Simulation summary

crystal & system & functional & remark & E$_{form}$ per adsorbate (mean, 4.8 nm⁻², reference states CH$_{4}$(g), H$_{2}$(g)) [eV] & E$_{form}$ per adsorbate (mean, 5.3 nm⁻², reference states CH$_{4}$(g), H$_{2}$(g)) [eV] \\
\hline
an adlayer of Cp on Al/Cu-terminated θ-CuAl2(101) & 1.88 nm² cell & optB88-vdW//rev-vdW-DF2 & not checked against measurements & 5.66 & 5.86 \\